Simulation summary

crystal	space group	functional	result
PdGe2Se4	P2/m	r2SCAN+rVV10	lowest zone-centre optical mode frequency 45 cm⁻¹; highest zone-centre vibrational frequency including the LO shift 315 cm⁻¹
defect chalcopyrite mercury gallium telluride	-	r2SCAN+rVV10	lowest zone-centre optical mode frequency 42 cm⁻¹; highest zone-centre vibrational frequency including the LO shift 225 cm⁻¹; inverse effective dielectric constant (1/ε_∞ − 1/ε_0) 0.0274
RbScTe2	No. 166	r2SCAN+rVV10	lowest zone-centre optical mode frequency 72 cm⁻¹; highest zone-centre vibrational frequency including the LO shift 249 cm⁻¹
NaBP2O7	No. 54	r2SCAN+rVV10	lowest zone-centre optical mode frequency 43 cm⁻¹; highest zone-centre vibrational frequency including the LO shift 1324 cm⁻¹